Computed values

Si3N4 on the polar faces of Al0.25Ga0.75N, Si dangling bond (backed by three N) (charge +1; 4.9 Å into the amorphous Si3N4 from the interface at the N face (000-1) of Al0.25Ga0.75N; nearest its centre are Si at 0.0 Å, N at 1.6 Å and N at 1.6 Å) in a stack; PBEsol on HSE06 geometries (remark: atoms' shifts narrowly missed their lab check; one small model of the interface); initial-state contribution to the defect-induced N 1s binding-energy shift of an atom 2.7 Å from the defect's center: 0.76 eV; initial-state contribution to the defect-induced Si 2p binding-energy shift of an atom 2.8 Å from the defect's center: 0.55 eV; change in Si 2p binding energy on introducing the defect (initial-state model, single atom, lower in value of 2 kinds of site 2.9 Å from the defect centre): 0.66 eV; defect-induced Si 2p BE shift without final-state effects (one atom 2.9 Å from the defect center, higher signed value of the 2 site types there): 0.74 eV; initial-state contribution to the defect-induced N 1s binding-energy shift of an atom 3.0 Å from the defect's center: 0.57 eV; initial-state contribution to the defect-induced N 1s binding-energy shift of an atom 3.1 Å from the defect's center: 0.57 eV
SiO2/Al0.25Ga0.75N stack with interfaces on the polar Al0.25Ga0.75N faces, interstitial H (charge -1; 4.5 Å into the Al0.25Ga0.75N from the interface at the N face (000-1) of Al0.25Ga0.75N; nearest its centre are H at 0.0 Å, Al at 1.7 Å and Al at 1.8 Å) in a stack; PBEsol on HSE06 geometries (remark: atoms' shifts narrowly missed their lab check; one small model of the interface); defect-induced ΔE_B(N 1s) (initial state, one atom 2.3 Å from the defect center, highest of 4 distinct values there): -0.46 eV; initial-state contribution to the defect-induced N 1s binding-energy shift of an atom 2.4 Å from the defect's center: -0.70 eV; initial-state contribution to the defect-induced Ga 2p binding-energy shift of an atom 2.6 Å from the defect's center: -0.35 eV; defect-induced Ga 2p BE shift without final-state effects (mean of 2 atoms 2.7 Å from the defect center): -0.34 eV; defect-induced Al 2p BE shift without final-state effects (mean of 2 atoms 3.7 Å from the defect center): -0.52 eV; initial-state contribution to the defect-induced N 1s binding-energy shift of an atom 3.7 Å from the defect's center: -0.38 eV
Al2O3/Al0.25Ga0.75N(0001), N vacancy with added F (charge +2; 1.4 Å into the Al0.25Ga0.75N from the interface at the Ga face (0001) of Al0.25Ga0.75N; nearest its centre are F at 0.0 Å, Al at 1.9 Å and Ga at 2.3 Å) in a stack; PBEsol on HSE06 geometries (remark: atoms' shifts narrowly missed their lab check; one small model of the interface; the glass has partly ordered); defect-induced N 1s BE shift without final-state effects (mean of 2 atoms 3.4 Å from the defect center): 0.92 eV